[r2SCAN + Landauer transport] Mn at the (21-31) twin GB in Ru (hcp), substituting for Ru, 3.21 solute atoms per nm² (remark: this method missed its lab check on pure metals' clean boundaries; the functionals differ widely on the added resistance; what a magnetic solute adds depends strongly on the functional; may not be converged): increase in resistance-area product over the clean boundary = 0.095 fΩ m², areal resistance = 0.863 fΩ m², average electron reflection coefficient = 56.7 %, Landauer–Büttiker conductance per unit area = 0.6567 ×10¹⁵ S/m²
[RPBE//r2SCAN+rVV10] clean AlAs(001)-c(4×4)β, reaction As2(g) → As2* (adsorption of a growth species), 1.28 nm² cell (remark: not checked against measurements; a bond of the slab itself opens; includes a rearrangement of the surface): reaction energy for adsorption (negative if exothermic) = -0.24 eV
[PBEsol on rescaled r2SCAN geometries] single H atom inserted into amorphous W₆₄B₂₀N₁₆, in one cell, at the highest saddle of the easiest endless path, with nearby atoms W 1.79, W 1.81, W 1.83 Å away, without zero-point energy (remark: not checked against measurements; for H in metallic glasses such barriers are mostly above the measured ones; a learned potential made the glass): activation energy of permeability (per atom, from H₂ gas) = 0.60 eV, Ea for diffusion = 0.77 eV
[TASK] V_Ge near the HfO₂/Ge(001) interface, 3.2 Å into the Ge from interface 1, the upper (001) face of Ge against HfO2, at a site bonded to 4 Ge (remark: one site in one model; includes a wider rearrangement of the stack; not converged with the cell's size; an unsure charge correction; the same calculation in HSE06 missed its lab check): U_eff = E(q+1) + E(q−1) − 2E(q) at q = 0 = -0.11 eV
[rev-vdW-DF2] reaction Ti(N(CH3)2)2Cl* → Ti(N(CH3)2)Cl* + N(CH3)2* on Si/Ti-terminated Ti5Si3(0001) (remark: this method missed its lab check; the program warned about an electronic state): forward activation barrier from the adsorbed reactant = 0.56 eV
[r²SCAN] interstitial C near the SiO₂/4H-SiC interfaces on both polar faces (model 3), 1.9 Å into the 4H-SiC from interface 1, the Si face, (0001), of 4H-SiC against SiO2, bonded to 1 C + 2 Si at charge +2, bonded to 4 Si at charge -2 (remark: one site in one model; shallow levels aren't counted; the defect moves or rebonds away from this site; its depth differs with its charge): lowest-formation-energy charge state with the Fermi level at the valence band edge of 4H-SiC = 2 e, equilibrium charge state at EF = EC in 4H-SiC = -2 e
[r2SCAN+rVV10] polar orthorhombic Hf₀.₅Zr₀.₅O₂ (space group Pca2_1) with 3.12% of the cations replaced by La and 3.12% by P, stress-free, one quasi-random Hf15Zr15LaPO64 cell, single domain, axis 1 the long one and 3 along the polarization as counted from fluorite (remark: not checked against measurements): C44 = 86 GPa, C55 = 79 GPa, C66 = 115 GPa
[r2SCAN+rVV10] (110) surface of germanium with every outermost atom terminated by a single hydrogen atom, etch step (*Ge)(*GeH)2GeH + Br(g) → (*Ge)(*GeH)2Ge• + HBr(g) (Br• taking H), 1.36 nm² cell (remark: other bonds change too; the etchant has already bound at the start; the saddle may be that of another motion): dipole change Δμ per cell along the outward surface normal (TS minus starting surface) = -0.85 e Å, Hirshfeld charge on the reacting Ge atom at the transition state = 0.06 e, Hirshfeld charge on the reacting H atom at the transition state = -0.05 e, Hirshfeld charge on the reacting Br atom at the transition state = -0.28 e
[HSE] cubic Y₂O₃, defect pair of O-site F and Y-site Hf, in its lowest form at each charge (remark: the pair may not be bound; not checked against measurements): minimum principal component of the elastic dipole tensor, charge state +2, Fermi level at the valence band maximum (positive for expansion) = -5.1 eV, intermediate principal component of the defect elastic dipole in charge state +2, Fermi energy at the valence-band maximum, positive for a defect that expands the host = -4.7 eV, highest principal component of the elastic dipole tensor, P_max (charge state +2, Fermi level at the valence band maximum, positive for expansion of the host) = -3.5 eV
[DD-r2SCAN] zinc-blende ZnSe (F-43m), As on Se's site, net spin 0 μB at charge +1 and 1 μB at charge 0 (remark: one vibration describes it poorly; such values missed their lab check): effective vibrational energy ħΩ of the charge +1 state along the +1/0 configuration coordinate = 18 meV, Huang–Rhys S of the final charge state 0 after a vertical transition at the geometry of charge state +1 = 130, effective vibrational energy ħΩ of the charge 0 state along the +1/0 configuration coordinate = 18 meV
[PBEsol ΔSCF on r2SCAN+rVV10 geometries] adsorbate-free Ir(111), Cl atom (in Cl3W; bonded to W, and to Ir of the surface; one of 2 alike) of the adsorbed product of the step WCl4* → WCl3* + Cl* (earlier: WCl5 dissociates at its bond to Cl), coverage 0.98 per nm² (remark: not checked against measurements; the product may have lower forms): ΔBE(Cl 2p3/2) vs. Cl bonded to H in HCl(g) (adsorbate-free surface work function Φ added) = -2.89 eV
[r2SCAN+rVV10] α-cristobalite SiO₂(101) surface with 4.9 single silanol groups/nm², reaction Y-O-H* + ZnEt2 → Y-O-ZnEt* + C2H6 (next cycle's ligand exchange; following O-H* + YCp3 → O-Y(C5H5)2* + CpH and then O-Y(C5H5)2* + H2O → O-Y(C5H5)(OH)* + CpH and then O-Y(C5H5)(OH)* + H2O → O-Y(OH)2* + CpH; the grafted Y is bonded to three O and one OH of the surface), 1.63 nm² cell (remark: a surface group had already gained or lost an atom, unlike in the equation; the reference surface relaxed to a lower form; the starting fragment isn't quite the equation's): highest occupied level of the slab relative to the vacuum level before the reaction = -6.72 eV, lowest unoccupied eigenvalue of the slab prior to the step (E_vac = 0) = -1.20 eV, outward dipole change Δμ per cell (TS − initial surface) = -0.04 e Å